DFT results

clean (111) face of CoSi₂ exposing a Si-Co-Si triple layer, reaction MoCl5 → MoCl4* + Cl* at a full inhibitor layer of (dimethylamino)trimethylsilane (bound by SiMe3(NMe2) → SiC5H14N* + H*; 2.7 per nm²), 1.10 nm² cell | r²SCAN+rVV10 (remark: includes a rearrangement of the surface; other bonds change too; the inhibitors move aside, over an unknown barrier) | length of the reacting Mo–Cl bond in the transition-state structure 3.51 Å | length of the reacting Mo–Si bond in the transition-state structure 5.61 Å | length of the reacting Cl–Si bond in the transition-state structure 2.15 Å